With HSE06+D3, we obtain for NF3 (space group P213) a volume of 17 Å³ per atom.
Calculations on TbReCo (space group Pnma) with a learned potential, on a structure that the potential relaxed and DFT didn't yield a volume by a learned potential, on a structure that it relaxed and DFT didn't of 17.56 Å³ per atom, a formation energy by a learned potential, on a structure that it relaxed and DFT didn't of 0.012 eV per atom and an energy above rivals by a learned potential, on a structure that it relaxed and DFT didn't of 192 meV per atom.
Calculations on hexagonal Ta3Sc2DyN6(21-30) (space group No. 193) with r²SCAN yield a surface energy of 2.5 J/m².
Calculations on Rb12Th6Se19 (space group Cm) with r2SCAN+rVV10 yield a shear modulus of 13 GPa and a Young's modulus of 34 GPa.